{"compound": "clean (100)-oriented TiN surface", "system": "surface Ti atom (bonded to 5 N, and to N of the adsorbate; 0.1 Å below the adsorbate-free surface's top heavy atom) beside intact adsorbed BuNH2, adsorbed at an areal density of 0.86/nm²", "method": "r²SCAN+rVV10", "shortest bond length Ti-N [Å]": 2.08, "longest bond length Ti-N [Å]": 2.14, "bond length Ti-N (to the adsorbate) [Å]": 2.31}